Simulation summary

DFT-PBEsol predicts that RuNi3Ge3Si in Pm (-1.2% biaxial strain in the (001) plane) has a density of states within about 0.2 eV of the Fermi level of 0.255 states/eV per atom, an energy relative to the unstrained cell of 3.514 meV/atom and a mean in-plane stress, positive in tension of -3.456 GPa.

BLYP predicts that Cu$_3$Ir$_3$V$_2$ in P$\bar{4}$m2, no. 115 (pressure: 15 GPa) has a density of states within about 0.2 eV of the Fermi level of 0.962 states/eV per atom.

SCAN gives SiGe2C in P-4m2 (+1.5% uniaxial strain along [100], other dimensions held) a density of states within about 0.2 eV of the Fermi level of 0.054 states/eV per atom.

BLYP gives ZrHfN$_2$ in C2/m, no. 12 (+3% strain applied along the [001] axis) a density of states within about 0.2 eV of the Fermi level of 0.255 states/eV per atom.